Simulation summary

* α-quartz SiO$_2$(0001) at an F density of 9.7 per nm², etch step (*O)SiF3 + Cl2(g) → *OCl + SiClF3(g) (Cl2 breaking the last Si-O back bond; once the site has reacted with 1 HF), 1.44 nm² cell: transition-state theory on ωB97M-V//r2SCAN+rVV10 (remark: r2SCAN+rVV10 missed its lab check on barriers; a lower path may exist) log10(rate/s⁻¹) per free site, from the gas at 1 Torr and 25 °C -51.1, log10(rate/s⁻¹) per free site, from the gas at 1 Torr and 250 °C -28.3, log10(rate/s⁻¹) per free site, from the gas at 1 Torr and 600 °C -16.0, log10 of the rate coefficient in s⁻¹ for crossing the activation barrier from the adsorbed state, 25 °C -44.9, log10 of the rate coefficient in s⁻¹ for crossing the activation barrier from the adsorbed state, 250 °C -20.8
* reaction of B(CH$_3$)(OCH$_3$)$_2$ with CH$_3$OH to form B(OCH$_3$)$_3$ and CH$_4$ in the gas phase: ωB97X-D3(BJ) ΔS‡(298 K, 1 bar) relative to separated reactants on the singlet surface -169.0 J/(mol K), zero-point energy of the singlet transition state relative to the separated reactants -6.4 kJ mol⁻¹
* Ge$_4$Se$_3$S in P$\bar{1}$, $\mathrm{K_{Ge}}$, an ordered alloy, on the 2i site with 1 S + 2 Se neighbours at a mean 2.53 Å: r2SCAN+rVV10 Bader charge of the K atom in charge state -1 0.77 e
* monoclinic zirconium dioxide in P2$_1$/c, $\mathrm{Hf_{Zr}}$-$\mathrm{H_{i}}$ associate, charge +1, atom: O with 1 H at 0.98 Å, 1 Hf at 2.18 Å, 2 Zr at 2.22 to 2.31 Å and 1 O at 2.60 Å, 1.0 Å from the defect: r²SCAN O Bader charge q (ground state) -1.33 e, change in O Bader charge relative to the perfect crystal -0.03 e
* wurtzite AlN co-doped with 25% Mg and 25% Zr on the cation sublattice, with the dopants restricted to every other basal plane, stress-free, Al24Mg12Zr12N48 cell: r2SCAN+rVV10 V per cation 24.36 Å³, c/a ratio 1.563, ⟨u⟩ 0.3885
* Pt in place of one Ru atom 4.4 Å below the Ru(10-11) surface: rev-vdW-DF2 Pt z-coordinate relative to the top atoms of the clean slab (positive towards vacuum) -4.36 Å, Pt displacement from the ideal lattice site 0.01 Å, nearest-neighbor Pt–Ru distance 2.67 Å, net charge on platinum (Bader partitioning) -0.49 e, maximum atomic displacement d$_{max}$ in the host 0.06 Å
* dissociation of adsorbed Si$_2$H$_6$ into adsorbed SiH$_3$SiH$_2$ and H on I-precovered Mo(321) (6.3 I atoms per nm²), 1.11 nm² cell: RPBE//rev-vdW-DF2 (remark: not checked against measurements; the layer rearranges into a higher form than its reference, and a lower one may exist; an adsorbate has partly split; an adsorbed state may be short-lived; it may split as it lands) reaction energy E$_{rxn}$, non-interacting separate adsorbates -0.80 eV
* TaN (tantalum nitride) in P$\bar{6}$2m, $\mathrm{B_{i}}$, another low site, B takes a site of N and pushes that atom out, B next to 1 N, host N displaced off the lattice sites, 0.29 Å from the nearest ideal N site: r2SCAN+rVV10 on rescaled r2SCAN geometries (remark: not checked against measurements) energy above the r2SCAN most stable configuration, 1-fold N-coordinated B with host N shifted from its lattice positions, ZPE not included 0.04 eV